Simulation summary

We ran PBE0-D3(BJ)//ωB97X-D3(BJ) on gaseous CoCl(CO)3 (name: tricarbonylchlorocobalt) (remark: not checked against measurements) and found that its VDE of the anion is 2.45 eV. When gaseous Mo(CO)(PF3) (name: carbonyl(trifluorophosphine)molybdenum) is calculated with r2SCAN-D4//ωB97X-D3(BJ) (remark: not checked against measurements), the VDE of the anion is 1.78 eV.